Calculated properties

With r2SCAN meta-GGA, we obtain for monoclinic Ir<sub>2</sub>Zn<sub>6</sub>Ga [C2/m] a closest Zn–Zn contact distance of 2.52 angstrom and a nearest-neighbour Ir–Ga distance of 2.53 angstrom.